| Compound | Case | Theory | Remark | Ionization energy [eV] |
|---|---|---|---|---|
| GeS4Sb2 | 2D form | HSEsol | doubtful | 6.38 |
| MoTe4W | 2D form | r²SCAN | - | 4.93 |
| Bi5SbTe9 | sheet, -0.5% biaxial strain in its plane | r2SCAN+rVV10 | - | 5.39 |
| In4SSeTe2 | 2D form, +1.5% uniaxial strain along a shortest lattice vector | HSE06@PBE | doubtful | 5.68 |
| BiSbSeTe2 | 2D form, +2% biaxial strain in its plane | HSEsol | - | 5.73 |
| aluminum chloride (AlCl3) | 2D form, +1% biaxial strain in its plane | GGA-PBEsol | - | 7.93 |
| Ge2S5SbSc | 2D form, +1% biaxial strain in its plane | HSE | doubtful | 6.70 |
| S3SbSc | 2D form | r²SCAN | doubtful | 5.70 |
| ScBiSb2Te6 | sheet, +1.5% biaxial strain in its plane | r²SCAN | doubtful | 5.04 |
| MoSSe | 2D form | HSE06@PBE | - | 5.69 |
| BiGeInSe4 | 2D form | LDA | doubtful | 5.71 |
| germanium selenide (GeSe) | 2D form, -1.5% biaxial strain in its plane | GGA-PBEsol | - | 4.01 |
| calcium hydride iodide (CaHI) | 2D form | PBE+SOC | - | 6.23 |
| SnGeSb4Te8 | sheet, +4% biaxial strain in its plane | SCAN | - | 5.01 |
| Sc2SeTe2 | 2D form | GGA-PBE | - | 5.08 |
| As2BiSbSe3Te3 | 2D form | HSE06@PBE | doubtful | 5.42 |
| Bi2S3 | sheet | PBEsol+D3 | - | 6.39 |
| SbScSnTe4 | 2D form | GGA-PBEsol | doubtful | 5.59 |
| MoO6W | 2D form | HSE06@PBE | doubtful | 9.27 |
| GaIn3Te4 | 2D form | PBEsol+D3 | - | 5.41 |
| SSeSn | 2D form | GGA-PBE | doubtful | 6.61 |
| Ga2SeS | sheet, +4% biaxial strain in its plane | GGA-PBE | doubtful | 5.75 |
| Mo2S6W | 2D form | LDA | - | 6.13 |
| Ga2In2SSe3 | 2D form, +2.4% biaxial strain in its plane | GGA-PBE | doubtful | 5.98 |
| Bi2SeTe2 | 2D form | PBE+D3(BJ) | doubtful | 5.36 |
| MoO3 | sheet | GGA-PBE | - | 8.50 |
| Cd2SSe | 2D form | LDA | - | 5.14 |
| indium monotelluride (InTe) | 2D form | HSE06@PBE | - | 5.78 |
| GeS | sheet | r²SCAN | - | 5.30 |
| PbS2Sn | 2D form, +0.75% biaxial strain in its plane | RPBE | doubtful | 4.89 |
| BeCSeSi | 2D form | PBE+D3(BJ) | doubtful | 4.71 |
| WSeTe | sheet | RPBE | - | 4.73 |